{"formula": "Mn3TeO6", "sg": "R-3, no. 148", "case": "Vac_Mn×, Mn-rich", "xc": "r2SCAN+U", "defect formation energy [eV]": 4.42}